Relaxed structures from a DFT study of these cases:
- C on O's site with added H near the interface of amorphous HfO2 on amorphous In3GaZn2O8
- C on O's site near the interface of amorphous HfO2 on amorphous In3GaZn2O8

They can include metastable forms and reference structures, such as a clean host or a free molecule. Learned potentials proposed many of the starting structures, and made any amorphous part.

A periodic cell (CGa10HHf40In30O159Zn20, charge +2, net moment 1 μB), relaxed in r2SCAN:
261
Lattice="11 0 0 0 11 0 0 0 26.6804" pbc="T T T"
O 7.923 0.994 0.039
In 1.729 9.291 0.238
O 4.334 5.782 0.358
O 5.052 0.026 0.548
Ga 0.89 4.127 0.783
O 3.456 8.306 0.795
O 10.537 5.436 0.924
Zn 5.068 1.913 0.997
In 9.67 1.858 0.955
O 0.393 7.858 1.167
O 6.984 5.379 1.427
Zn 6.926 7.509 1.493
O 7.49 9.656 1.483
O 8.881 7.374 1.685
In 9.67 9.427 1.826
O 0.765 10.291 1.901
In 1.932 1.034 1.966
O 0.567 2.664 1.952
In 4.785 9.57 2.023
O 1.946 5.106 2.065
Zn 7.263 0.471 2.152
In 3.639 6.524 2.157
O 3.567 2.272 2.268
In 8.86 5.283 2.305
Zn 5.903 4.142 2.369
Ga 0.735 6.508 2.424
O 9.288 0.433 2.518
O 6.32 2.277 2.566
O 9.073 3.217 2.726
O 5.354 7.671 2.796
O 3.16 10.592 3.124
O 2.08 7.429 3.377
Zn 3.164 3.738 3.509
O 4.63 5.056 3.459
O 5.843 10.755 3.479
Zn 4.529 1.14 3.733
O 10.533 5.858 3.667
In 1.571 9.367 3.685
In 10.883 3.479 3.936
Zn 7.713 2.439 3.961
O 10.396 9.133 3.971
O 7.9 5.586 4.249
O 0.725 1.398 4.349
In 9.998 0.218 4.578
In 5.835 6.579 4.608
In 9.293 7.351 4.602
O 7.38 8.102 4.742
O 8.022 0.742 4.946
O 1.735 3.954 4.891
O 3.89 2.342 5.064
In 6.743 9.949 5.18
O 3.767 6.814 5.585
O 6.968 3.072 5.681
O 9.717 3.648 5.655
In 2.008 2.015 5.921
Ga 7.981 4.632 5.888
O 2.054 9.573 5.992
O 4.89 9.423 6.188
In 2.514 5.33 6.277
O 6.256 5.525 6.33
Zn 5.13 3.301 6.399
O 9.96 7.701 6.539
Ga 3.542 8.263 6.609
O 10.406 10.862 6.572
C 2.425 10.726 6.679
In 7.534 1.425 6.966
Zn 0.108 9.124 7
O 7.386 10.338 7.12
Ga 4.374 10.915 7.181
H 1.618 0.03 7.34
O 5.395 1.429 7.261
O 3.708 4.111 7.423
O 0.923 5.464 7.526
O 8.696 5.197 7.56
In 10.51 3.898 7.655
O 0.983 2.214 7.808
Ga 9.118 6.944 7.955
O 9.022 2.276 8.13
Zn 6.362 5.917 8.16
O 2.814 7.959 8.244
In 10.291 0.531 8.518
O 7.514 7.502 8.724
O 6.276 3.937 8.814
O 0.538 9.716 8.841
Zn 1.418 6.626 9.025
In 7.028 9.662 8.991
O 4.587 10.372 8.967
Zn 5.345 1.33 9.337
O 10.387 7 9.316
Zn 1.944 2.059 9.472
In 4.285 4.395 9.455
O 7.136 0.863 9.597
In 2.585 9.61 9.635
In 8.022 3.447 9.72
O 9.068 9.963 9.692
O 3.888 2.388 9.84
O 10.073 4.209 9.812
O 5.259 6.34 9.803
O 2.638 5.568 10.224
Ga 10.482 8.774 10.255
O 10.404 1.178 10.477
O 2.241 0.418 10.612
O 1.363 7.984 10.702
Ga 9.794 5.891 10.81
In 6.996 7.049 10.94
O 6.436 9.076 10.927
In 3.782 7.092 11.143
In 8.468 0.516 11.181
O 1.593 2.905 11.23
O 8.008 5.237 11.161
O 9.106 7.653 11.347
O 3.599 9.114 11.534
In 10.533 2.991 11.63
O 8.397 2.632 11.676
Zn 0.741 0.363 11.834
Ga 5.176 10.03 11.831
In 3.55 1.87 11.906
O 4.037 4.01 12.095
In 2.022 4.74 12.119
O 10.815 9.645 12.058
O 5.397 0.832 12.195
O 10.862 5.205 12.183
O 5.443 6.725 12.537
In 1.332 8.29 12.803
Zn 8.034 4.163 12.895
O 7.963 10.61 12.955
O 2.632 6.565 13.123
In 9.139 8.781 13.13
O 10.78 1.471 13.153
Ga 4.984 5.048 13.249
O 2.57 0.92 13.504
O 5.223 9.791 13.734
O 6.391 4.037 13.788
O 10.705 7.457 13.864
O 1.224 3.887 13.953
O 7.741 7.681 14.1
Zn 5.884 7.935 14.068
Hf 6.384 0.409 14.277
O 9.21 4.497 14.393
Hf 10.96 5.538 14.388
Zn 3.349 10.354 14.377
O 2.266 8.725 14.647
Zn 9.823 0.684 14.741
Hf 1.197 1.993 14.698
O 4.329 5.285 14.984
O 5.189 1.895 15.089
O 8.106 0.396 15.378
Hf 3.141 6.971 15.37
O 0.52 10.9 15.371
Zn 8.298 6.704 15.607
O 10.467 2.386 15.688
O 4.899 7.95 15.715
Hf 5.822 3.882 15.778
O 1.485 5.885 15.815
O 2.472 2.352 16.222
O 9.992 5.912 16.242
O 5.885 10.753 16.194
O 3.127 10.693 16.303
O 7.486 2.765 16.357
Hf 9.258 3.822 16.448
O 6.946 5.434 16.386
Hf 1.369 9.708 16.718
Hf 4.348 1.187 16.876
O 7.652 7.932 17.068
Hf 5.826 8.923 17.239
Hf 7.803 0.898 17.335
O 4.667 3.386 17.343
O 2.489 7.815 17.264
O 10.8 8.267 17.38
O 0.145 4.105 17.595
Hf 0.653 6.394 17.659
O 9.499 10.68 17.663
Hf 2.028 3.308 17.912
O 9.242 2.081 18.246
O 8.631 4.64 18.217
O 5.965 1.272 18.331
Hf 7.088 6.013 18.364
Hf 9.055 8.803 18.359
O 5.319 7.39 18.457
O 4.506 9.915 18.532
O 7.243 10.025 18.536
O 1.298 10.663 18.487
O 3.37 1.873 18.682
O 2.194 5.178 18.712
O 0.904 2.135 19.127
Hf 10.493 0.569 19.246
O 5.981 4.814 19.35
Hf 3.628 8.162 19.418
Hf 5.249 2.998 19.464
Hf 10.06 3.687 19.45
O 10.692 5.881 19.506
O 8.351 7.187 19.508
O 1.517 7.733 19.753
O 10.026 9.492 20.009
Hf 2.513 0.682 20.114
Hf 5.916 10.713 20.056
O 6.838 2.446 20.526
Hf 1.543 5.787 20.648
O 4.531 1.048 20.742
O 9.835 1.953 20.713
O 3.641 6.573 20.664
O 8.73 4.516 20.75
O 2.732 9.722 20.758
O 5.089 9.044 20.92
O 0.645 0.195 21.018
O 0.502 4 21.04
O 4.301 3.699 21.157
Hf 9.306 6.364 21.164
Hf 0.717 9.082 21.209
O 7.346 10.676 21.4
O 2.313 1.933 21.733
O 0.117 6.998 21.886
Hf 7.503 3.495 22.013
Hf 0.329 2.153 22.094
O 8.047 7.641 22.111
Hf 4.413 5.507 22.236
O 6.428 5.22 22.4
O 2.269 5.649 22.545
Hf 3.918 9.147 22.616
Hf 4.167 2.168 22.67
Hf 8.22 9.554 22.689
O 1.975 8.579 22.841
O 10.233 9.429 22.814
O 4.226 0.042 23.136
O 8.871 5.394 23.113
O 6.207 2.378 23.284
O 8.909 2.63 23.302
O 4.817 7.389 23.288
O 4.047 4.072 23.641
O 0.62 0.697 23.741
O 0.464 3.273 23.817
Hf 7.269 6.615 23.813
Hf 1.37 6.879 23.837
O 7.279 8.674 24.282
O 8.62 10.949 24.296
O 3.239 1.855 24.573
Hf 9.764 4.215 24.551
Hf 7.529 1.744 24.721
Hf 10.521 10.276 24.704
O 10.937 5.939 24.917
O 3.732 9.211 24.893
O 6.149 0.22 24.975
O 5.761 5.825 25.016
O 2.821 6.324 25.065
Hf 4.141 0.132 25.272
Hf 1.202 1.927 25.28
O 0.596 8.52 25.253
O 8.102 3.531 25.539
O 8.4 6.321 25.534
Hf 3.895 4.349 25.613
Hf 4.499 7.405 25.632
Hf 7.308 9.892 26.09
O 10.859 0.598 26.215
O 10.655 3.162 26.216
O 9.316 9.167 26.235
O 5.374 3.199 26.321
O 2.21 3.535 26.315
Zn 6.832 4.766 26.294
Hf 10.05 7.138 26.365
O 2.4 0.344 26.511
O 6.046 8.326 26.583

A periodic cell (CGa10HHf40In30O159Zn20, charge +3), relaxed in r2SCAN:
261
Lattice="11 0 0 0 11 0 0 0 26.6804" pbc="T T T"
O 7.907 0.99 0.04
In 1.687 9.28 0.211
O 4.314 5.784 0.355
O 5.011 0.057 0.546
Ga 0.868 4.108 0.776
O 3.408 8.296 0.789
O 10.517 5.426 0.929
In 9.662 1.847 0.963
Zn 4.975 1.937 0.982
O 0.375 7.841 1.171
O 6.955 5.375 1.429
Zn 6.89 7.492 1.469
O 7.433 9.658 1.475
O 8.842 7.367 1.724
In 9.598 9.433 1.809
In 1.897 1.016 1.913
O 0.536 2.647 1.945
O 0.684 10.293 1.867
Zn 7.188 0.532 1.998
In 4.734 9.56 1.969
O 1.93 5.073 2.069
In 3.608 6.524 2.145
O 3.51 2.272 2.272
Zn 5.833 4.145 2.323
In 8.832 5.264 2.302
Ga 0.708 6.472 2.409
O 9.195 0.439 2.538
O 6.269 2.286 2.567
O 9.045 3.21 2.754
O 5.33 7.679 2.803
O 3.096 10.579 3.082
O 2.048 7.389 3.389
O 5.771 10.761 3.427
Zn 3.124 3.732 3.516
O 4.598 5.063 3.479
In 1.49 9.329 3.602
Zn 4.483 1.152 3.717
O 10.514 5.827 3.663
O 10.289 9.129 3.943
Zn 7.649 2.468 3.96
In 10.872 3.48 3.954
O 0.609 1.413 4.341
O 7.881 5.588 4.273
In 9.958 0.207 4.568
In 5.827 6.547 4.59
In 9.267 7.325 4.577
O 7.334 8.085 4.834
O 1.736 3.878 4.933
In 6.858 9.992 4.944
O 7.971 0.759 5.01
O 3.925 2.37 5.064
O 3.807 6.908 5.638
O 6.986 3.095 5.715
O 9.721 3.71 5.682
In 2.045 1.776 5.847
O 1.695 9.492 5.837
Ga 7.999 4.644 5.942
In 2.576 5.277 6.244
O 3.81 10.095 6.241
Zn 5.121 3.294 6.386
O 6.317 5.599 6.378
C 2.448 10.603 6.374
O 9.885 7.661 6.532
Ga 3.173 8.278 6.575
O 9.999 10.822 6.631
In 7.587 1.424 7.012
Zn 10.945 9.159 7.011
O 6.662 10.195 7.037
O 5.463 1.572 7.381
O 3.881 4.298 7.464
O 0.982 5.462 7.492
H 2.215 10.595 7.45
Ga 4.965 10.849 7.523
In 10.608 3.885 7.625
O 8.689 5.117 7.68
O 1.01 2.143 7.788
Ga 9.117 6.884 7.976
Zn 6.127 6.187 8.102
O 9.065 2.304 8.152
O 2.725 7.947 8.265
In 10.432 0.611 8.509
O 7.529 7.51 8.729
O 0.571 9.762 8.786
Zn 1.409 6.602 9.028
O 6.246 3.74 9.085
In 7.14 9.589 9.06
O 4.611 10.134 9.121
O 10.414 7.032 9.294
Zn 5.661 1.834 9.437
O 7.172 0.712 9.459
Zn 1.987 2.044 9.46
In 4.273 4.434 9.545
In 8.181 3.701 9.631
In 2.571 9.593 9.683
O 9.133 9.979 9.652
O 3.898 2.391 9.82
O 10.237 4.282 9.807
O 5.293 6.371 9.818
O 2.644 5.631 10.264
Ga 10.524 8.817 10.26
O 10.46 1.195 10.481
O 2.255 0.421 10.615
O 1.327 8.027 10.726
Ga 9.896 5.972 10.844
In 7.042 7.052 11.014
O 6.503 9.061 11.001
In 8.505 0.586 11.118
O 1.641 2.931 11.222
O 8.117 5.297 11.166
In 3.807 7.115 11.205
O 9.166 7.713 11.342
O 8.432 2.691 11.56
In 10.579 3.02 11.613
O 3.601 9.123 11.58
Ga 5.186 10.073 11.755
Zn 0.783 0.398 11.88
In 3.567 1.869 11.88
O 4.079 4.043 12.05
O 5.438 0.871 12.111
O 10.837 9.699 12.085
In 2.055 4.75 12.159
O 10.916 5.242 12.207
O 5.473 6.724 12.543
In 1.327 8.319 12.835
Zn 8.075 4.128 12.873
O 7.999 10.698 12.908
O 2.653 6.597 13.139
In 9.151 8.853 13.13
O 10.786 1.528 13.152
Ga 5.023 5.044 13.246
O 2.571 0.929 13.481
O 5.241 9.846 13.691
O 6.425 4.02 13.757
O 10.698 7.484 13.877
O 1.248 3.909 13.971
O 7.753 7.702 14.048
Zn 5.9 7.998 14.044
Hf 6.407 0.437 14.253
O 9.229 4.505 14.377
Hf 10.97 5.563 14.402
Zn 3.372 10.367 14.366
Zn 9.827 0.715 14.726
Hf 1.209 2.007 14.705
O 2.276 8.739 14.671
O 4.351 5.284 14.968
O 5.186 1.903 15.054
O 8.122 0.356 15.362
Hf 3.162 6.978 15.374
O 0.529 10.919 15.351
Zn 8.297 6.723 15.57
O 10.478 2.399 15.69
O 4.913 7.976 15.683
Hf 5.843 3.875 15.756
O 1.494 5.91 15.824
O 2.487 2.377 16.219
O 9.986 5.923 16.242
O 5.898 10.774 16.179
O 7.5 2.742 16.316
O 3.133 10.715 16.289
Hf 9.253 3.832 16.439
O 6.977 5.422 16.358
Hf 1.376 9.719 16.695
Hf 4.361 1.203 16.862
O 7.65 7.934 17.04
Hf 5.828 8.938 17.227
Hf 7.805 0.884 17.317
O 4.714 3.379 17.328
O 2.522 7.828 17.278
O 10.813 8.274 17.363
O 0.133 4.111 17.593
O 9.502 10.673 17.646
Hf 0.652 6.403 17.666
Hf 2.008 3.308 17.913
O 9.235 2.071 18.238
O 8.615 4.626 18.213
O 5.971 1.269 18.325
Hf 7.079 6.014 18.342
Hf 9.056 8.797 18.334
O 5.315 7.388 18.427
O 4.504 9.914 18.522
O 7.243 10.02 18.522
O 1.301 10.665 18.47
O 3.373 1.887 18.672
O 2.19 5.174 18.709
O 0.895 2.127 19.12
Hf 10.486 0.56 19.234
O 5.978 4.822 19.348
Hf 5.252 3.001 19.45
Hf 10.043 3.677 19.443
Hf 3.61 8.152 19.378
O 10.677 5.874 19.5
O 8.342 7.183 19.487
O 1.492 7.718 19.73
O 10.019 9.483 19.991
Hf 5.914 10.712 20.046
Hf 2.512 0.673 20.09
O 6.83 2.444 20.523
Hf 1.528 5.779 20.64
O 4.524 1.041 20.731
O 9.827 1.942 20.705
O 3.624 6.58 20.653
O 2.723 9.705 20.734
O 8.724 4.508 20.753
O 5.09 9.046 20.913
O 0.644 0.184 21.002
O 0.496 3.99 21.028
O 4.293 3.694 21.145
Hf 9.29 6.361 21.146
Hf 0.706 9.075 21.189
O 7.35 10.68 21.386
O 2.307 1.923 21.716
O 0.1 6.988 21.881
Hf 7.487 3.492 22.009
Hf 0.325 2.143 22.072
O 8.025 7.631 22.1
Hf 4.397 5.5 22.213
O 6.41 5.215 22.397
O 2.257 5.642 22.537
Hf 3.903 9.14 22.586
Hf 4.152 2.162 22.653
Hf 8.2 9.544 22.672
O 1.955 8.572 22.827
O 10.211 9.426 22.799
O 4.213 0.032 23.125
O 8.854 5.389 23.114
O 6.19 2.37 23.283
O 8.888 2.619 23.3
O 4.787 7.384 23.285
O 4.032 4.068 23.63
O 0.603 0.685 23.727
O 0.444 3.262 23.805
Hf 7.254 6.602 23.802
Hf 1.345 6.872 23.816
O 7.258 8.659 24.276
O 8.593 10.931 24.295
Hf 9.744 4.202 24.542
O 3.217 1.848 24.562
Hf 7.511 1.738 24.707
Hf 10.498 10.272 24.683
O 10.917 5.931 24.913
O 3.697 9.207 24.888
O 6.129 0.21 24.977
O 5.742 5.826 25.01
O 2.791 6.313 25.063
O 0.56 8.507 25.239
Hf 4.117 0.125 25.251
Hf 1.177 1.924 25.26
O 8.078 3.523 25.533
O 8.377 6.318 25.544
Hf 3.862 4.355 25.596
Hf 4.469 7.399 25.601
Hf 7.287 9.867 26.06
O 10.829 0.599 26.198
O 10.633 3.159 26.211
O 9.293 9.154 26.243
O 5.344 3.224 26.338
O 2.192 3.52 26.31
Zn 6.815 4.768 26.283
Hf 10.036 7.124 26.358
O 2.368 0.327 26.496
O 5.998 8.334 26.582

A periodic cell (CGa10HHf40In30O159Zn20, charge +3), relaxed in r2SCAN:
261
Lattice="11 0 0 0 11 0 0 0 26.6804" pbc="T T T"
O 7.919 1.019 0.051
In 1.687 9.317 0.272
O 4.345 5.819 0.35
O 5.013 0.104 0.56
Ga 0.824 4.158 0.733
O 3.43 8.347 0.763
O 10.456 5.501 0.88
In 9.665 1.875 0.961
Zn 5.072 1.973 1.013
O 0.271 7.894 1.19
O 7.006 5.467 1.411
O 7.524 9.674 1.457
Zn 6.931 7.586 1.603
In 9.679 9.435 1.849
In 1.93 1.052 1.913
O 0.579 2.707 1.957
O 1.907 5.186 1.954
In 4.789 9.603 1.981
O 0.746 10.306 1.953
Zn 7.26 0.491 2.149
In 3.642 6.625 2.115
O 3.54 2.317 2.333
In 8.842 5.272 2.326
O 8.794 7.496 2.335
Zn 5.903 4.232 2.369
Ga 0.688 6.551 2.438
O 9.29 0.444 2.514
O 6.28 2.351 2.592
O 9.056 3.209 2.761
O 5.33 7.73 2.835
O 3.151 10.604 3.052
Zn 2.985 3.946 3.187
O 2.059 7.453 3.348
O 4.571 5.108 3.428
O 5.851 10.776 3.443
Zn 4.482 1.144 3.676
O 10.537 5.787 3.658
In 1.616 9.402 3.758
Zn 7.642 2.452 4
In 10.881 3.572 3.967
O 10.485 9.237 4.199
O 7.81 5.525 4.278
In 9.986 0.381 4.549
O 0.671 1.618 4.529
In 9.121 7.359 4.49
In 5.765 6.55 4.663
O 1.879 4.116 4.802
O 7.97 0.722 4.933
O 7.223 8.046 4.996
In 6.655 9.957 5.211
O 3.751 1.611 5.372
O 3.817 6.973 5.643
O 9.761 3.777 5.709
O 7.018 3.024 5.78
Ga 7.987 4.617 5.93
In 2.005 2.422 6.062
O 1.929 9.445 6.076
O 4.735 9.7 6.16
In 2.597 5.471 6.271
H 1.415 0.355 6.378
O 6.152 5.422 6.39
O 9.875 7.567 6.44
Zn 10.859 9.141 6.387
O 10.219 10.898 6.571
Ga 4.075 0.342 6.718
Ga 3.523 8.43 6.675
Zn 5.372 3.423 6.823
C 2.064 10.687 6.949
In 7.584 1.315 7.014
O 7.384 10.252 7.145
O 5.424 1.393 7.419
O 3.572 3.966 7.352
O 0.986 5.542 7.506
O 8.607 5.213 7.632
In 10.507 4.007 7.701
O 0.959 2.321 7.882
Ga 9.081 6.978 7.95
O 9.049 2.299 8.112
Zn 6.372 5.955 8.19
O 1.451 10.451 8.153
O 2.996 7.983 8.358
In 10.438 0.621 8.458
O 6.212 3.895 8.769
O 7.504 7.524 8.771
Zn 1.437 6.741 8.999
In 7.052 9.662 9.054
O 10.356 6.968 9.306
Zn 5.382 1.218 9.4
Zn 1.977 1.997 9.513
In 4.224 4.367 9.506
O 9.346 9.91 9.529
O 7.271 0.844 9.605
O 4.85 10.299 9.612
In 8 3.4 9.688
In 2.769 9.658 9.698
O 3.916 2.352 9.843
O 10.082 4.184 9.807
O 5.289 6.265 9.836
O 2.602 5.64 10.225
Ga 10.372 8.661 10.417
O 10.508 1.144 10.452
O 1.23 8.249 10.524
O 2.295 0.407 10.716
Ga 9.79 5.828 10.791
In 7.028 7.026 10.995
O 8.002 5.195 11.124
O 6.671 9.069 11.088
In 8.595 0.493 11.183
O 1.636 2.921 11.232
In 3.858 7.046 11.173
O 9.146 7.595 11.431
O 8.446 2.615 11.64
In 10.576 2.98 11.609
Ga 5.18 10.068 11.599
O 3.563 9.016 11.66
Zn 0.796 0.343 11.91
In 3.591 1.877 11.937
O 4.066 4.053 12.032
In 2.027 4.746 12.13
O 5.441 0.855 12.188
O 10.866 5.186 12.171
O 10.792 9.665 12.153
O 5.487 6.705 12.556
In 1.388 8.337 12.766
Zn 8.06 4.11 12.885
O 8.081 10.67 12.984
O 10.787 1.488 13.14
O 2.617 6.585 13.075
Ga 5.021 5.03 13.245
In 9.162 8.788 13.229
O 2.579 0.924 13.52
O 5.243 9.821 13.644
O 6.409 3.998 13.772
O 10.767 7.455 13.844
O 1.236 3.888 13.954
Zn 5.891 8.008 14.02
O 7.74 7.671 14.107
Hf 6.382 0.411 14.221
Zn 3.41 10.338 14.347
O 9.207 4.513 14.386
Hf 10.972 5.541 14.381
O 2.282 8.73 14.647
Zn 9.797 0.691 14.699
Hf 1.197 1.987 14.705
O 4.33 5.279 14.957
O 5.19 1.895 15.074
O 8.094 0.387 15.38
Hf 3.158 6.985 15.368
O 0.505 10.907 15.353
Zn 8.285 6.677 15.604
O 10.458 2.387 15.673
O 4.917 7.961 15.685
Hf 5.826 3.871 15.769
O 1.501 5.892 15.804
O 2.478 2.356 16.215
O 10.002 5.914 16.232
O 5.87 10.743 16.16
O 3.124 10.698 16.276
O 7.492 2.768 16.352
Hf 9.262 3.823 16.439
O 6.939 5.427 16.388
Hf 1.373 9.718 16.686
Hf 4.356 1.175 16.852
O 7.665 7.927 17.059
Hf 5.843 8.929 17.214
Hf 7.814 0.898 17.318
O 4.676 3.391 17.338
O 2.515 7.815 17.26
O 10.814 8.267 17.362
O 0.155 4.105 17.585
Hf 0.661 6.395 17.638
O 9.514 10.678 17.654
Hf 2.039 3.309 17.902
O 9.258 2.081 18.233
O 8.638 4.641 18.215
O 5.972 1.268 18.309
Hf 9.067 8.801 18.34
Hf 7.086 6.013 18.361
O 5.327 7.388 18.434
O 4.52 9.917 18.515
O 7.256 10.028 18.517
O 1.309 10.665 18.469
O 3.382 1.874 18.667
O 2.206 5.181 18.698
O 0.916 2.137 19.123
Hf 10.505 0.568 19.228
Hf 5.256 2.989 19.44
Hf 10.068 3.686 19.436
O 5.996 4.808 19.366
Hf 3.635 8.164 19.38
O 10.704 5.883 19.496
O 8.359 7.186 19.499
O 1.526 7.735 19.736
O 10.04 9.485 19.999
Hf 5.937 10.722 20.037
Hf 2.529 0.679 20.092
O 6.85 2.421 20.503
Hf 1.56 5.787 20.617
O 3.656 6.58 20.641
O 4.543 1.05 20.727
O 9.844 1.953 20.704
O 2.751 9.721 20.736
O 8.752 4.516 20.759
O 5.116 9.056 20.907
O 0.66 0.195 21.006
O 0.518 4 21.03
O 4.322 3.692 21.148
Hf 9.325 6.371 21.141
Hf 0.733 9.085 21.183
O 7.368 10.682 21.39
O 2.33 1.932 21.72
O 0.141 7.003 21.875
Hf 7.503 3.477 21.981
Hf 0.349 2.154 22.063
O 8.062 7.649 22.099
Hf 4.44 5.504 22.197
O 6.452 5.215 22.391
O 2.3 5.632 22.516
Hf 3.948 9.165 22.588
Hf 4.174 2.172 22.658
Hf 8.226 9.558 22.68
O 2.001 8.595 22.822
O 10.24 9.432 22.815
O 4.245 0.06 23.13
O 8.895 5.417 23.115
O 6.217 2.372 23.279
O 8.91 2.629 23.292
O 4.825 7.39 23.268
O 4.075 4.086 23.637
O 0.634 0.69 23.738
O 0.466 3.259 23.807
Hf 7.287 6.62 23.789
Hf 1.43 6.883 23.773
O 7.267 8.676 24.277
O 8.627 10.943 24.312
Hf 9.758 4.2 24.507
O 3.237 1.866 24.575
Hf 7.531 1.751 24.716
Hf 10.533 10.284 24.688
O 10.994 5.922 24.845
O 3.768 9.227 24.87
O 6.159 0.224 24.992
O 5.799 5.861 25.015
O 2.852 6.333 25.049
O 0.625 8.515 25.244
Hf 4.149 0.144 25.266
Hf 1.207 1.935 25.265
O 8.09 3.557 25.514
O 8.446 6.379 25.531
Hf 3.874 4.386 25.599
Hf 4.532 7.43 25.601
Hf 7.337 9.883 26.071
O 10.855 0.61 26.215
O 10.638 3.183 26.211
Hf 10.148 7.129 26.221
O 9.332 9.127 26.244
O 2.194 3.556 26.31
Zn 6.828 4.785 26.297
O 5.359 3.265 26.352
O 2.384 0.347 26.509
O 6.039 8.36 26.632
